Computed values

According to r²SCAN molecular dynamics, the recoil ejection of C from the surface of monolayer graphene in vacuum (kick at 25° to the outward normal, random open azimuth, to the outermost C (tied to the surface by 3 C-C bonds), 3.91 nm² in-plane cell, 0 K) (remark: not checked against measurements) has an estimated kinetic energy remaining in the outward motion of C once free of the surface, given a recoil of 22.07 eV of 1.79 eV and an estimated kinetic energy remaining in the outward motion of C once free of the surface, given a recoil of 24.07 eV of 4.00 eV.